crystal & space group & system & theory & remark & result \\
\hline
Ni₂Si & Pnma & at stoichiometry & PBEsol + transition-state theory with r²SCAN vibrations & the same calculation in r2SCAN missed its lab check on diffusion in compounds; a lower path may exist & local Arrhenius slope at 300 °C, as an activation energy, of the net-transport (not tracer) diffusivity of Si in the b direction 3.06 eV; log₁₀(D_b / cm² s⁻¹) for net Si transport at 100 °C (non-tracer) -43.2; log₁₀(D_b / cm² s⁻¹) for net Si transport at 300 °C (non-tracer) -28.8; log₁₀(D_b / cm² s⁻¹) for net Si transport at 400 °C (non-tracer) -24.8 \\
RuSi & Pm-3m & 0.2 at.% Si-rich & PBEsol + transition-state theory with r²SCAN vibrations & the same calculation in r2SCAN missed its lab check on diffusion in compounds; a lower path may exist & E_a of the net-transport (non-tracer) diffusivity of Si at 300 °C 3.68 eV; base-10 logarithm of the net-transport diffusion coefficient of silicon, as distinct from its tracer value, in cm²/s at 100 °C -47.0; base-10 logarithm of the net-transport diffusion coefficient of silicon, as distinct from its tracer value, in cm²/s at 300 °C -29.7; base-10 logarithm of the net-transport diffusion coefficient of silicon, as distinct from its tracer value, in cm²/s at 400 °C -24.9 \\